First-principles data

With r²SCAN, we obtain for SiW9 [P4/nmm] a ΔE_f of -0.05 eV/atom.
With r²SCAN+rVV10, we obtain for AlAs3Mn3 [P21/m] a ΔE_f of -0.38 eV/atom.
With r²SCANh, we obtain for α-B2O3 [P3121] a ΔE_f of -2.57 eV/atom. When it is measured, the formation enthalpy is -1273.5 kJ/mol (hexagonal, 298 K).
Calculations on BaZr(BO3)2 [R-3] with r²SCAN yield a ΔE_f of -3.18 eV/atom.
Calculations on Mg4Ru2O9 [P-3c1] with r²SCAN yield a ΔE_f of -2.10 eV/atom.
Calculations on MgPd3 [P63/mmc] with r²SCAN yield a ΔE_f of -0.45 eV/atom.
With r²SCAN+rVV10, we obtain for BP5Si3 [C2/m] a ΔE_f of -0.16 eV/atom.
With r²SCAN, we obtain for NbNi2Si [Pm] a ΔE_f of -0.56 eV/atom.
Calculations on Ba3Bi6Hg2Mg4 [C2/m] with r²SCAN yield a ΔE_f of -0.66 eV/atom.
With r²SCAN+U, we obtain for Co2O7Y2 [Fd-3m] a ΔE_f of -2.31 eV/atom.
With r²SCAN+rVV10, we obtain for InO4Zn2 [P-1] a ΔE_f of -1.56 eV/atom.
With r²SCAN, we obtain for CaGe2InRu [C2/m] a ΔE_f of -0.46 eV/atom.